{"formula": "In0.6875Ga0.3125As/InAs on In0.6875Ga0.3125As(001)", "xc": "HSE06 with spin–orbit coupling", "electron barrier from the first layer into the second [eV]": -0.0502, "hole barrier from the first layer into the second [eV]": -0.0894, "computed first layer's gap [eV]": 0.457, "computed second layer's gap [eV]": 0.318}
{"formula": "Ni₂MgO₃", "sg": "No. 71", "xc": "r2SCAN+rVV10", "density [g/cm³]": 5.82, "energy above competing phases [meV/atom]": 9, "cohesive energy [eV/atom]": 5.19}
{"formula": "Ca(OH)₂/ZrS₂ bilayer", "xc": "r2SCAN+rVV10 with HSE06 band edges", "remark": "this method failed a lab check: barrier for holes", "hole barrier from the lower sheet into the upper [eV]": -0.747}
{"formula": "orthorhombic Sb₂S₃(100) covered by cubic TaC(100)", "xc": "r2SCAN+rVV10", "shortest distance across [Å]": 2.53, "interface dipole [eV]": -0.620}
{"formula": "fcc Cu(110) covered by tetragonal MnAl(001), coincidence cell 3", "xc": "r2SCAN+rVV10", "work of separation [J/m²]": 3.18, "shortest distance across [Å]": 2.32, "contact potential [eV]": -0.115}
{"formula": "cubic ZnGa₂O₄(111) covered by trigonal BaZnO₂(0001)", "xc": "r2SCAN+rVV10", "work of separation [J/m²]": 2.62, "shortest distance across [Å]": 1.82, "interface dipole [eV]": 0.635}
{"formula": "Ti6Ge2C", "sg": "P-3m1", "case": "(10-10) surface", "xc": "DFT (r2SCAN)", "surface energy [J/m²]": 1.9}
{"formula": "P6/mmm ThIr5(10-10) on Im-3m W(100), fit 4", "xc": "r2SCAN+rVV10", "work of separation [J/m²]": 5.91, "shortest distance across [Å]": 2.50, "contact potential [eV]": 1.25}
{"formula": "body-centered cubic Ta(110)/t-HfO₂(101), coincidence cell 2", "xc": "r2SCAN+rVV10 with HSE06 band edges", "remark": "this method failed a lab check: a barrier's change between two metals on one substrate", "electron barrier [eV]": 1.95, "hole barrier [eV]": 4.36}
{"formula": "monoclinic NbAs₂(20-1) covered by cubic HfRu(100)", "xc": "r2SCAN+rVV10", "work of separation [J/m²]": 3.67, "shortest distance across [Å]": 2.63, "contact potential [eV]": -0.701}
{"formula": "TiSi/CdTe(001) Schottky junction", "xc": "DFT (r2SCAN)", "interface energy [J/m²]": 0.763}
{"formula": "tetragonal NaMgAs(001) covered by B2 PrHg(100)", "xc": "r2SCAN+rVV10", "shortest distance across [Å]": 3.03, "interface dipole [eV]": 1.63}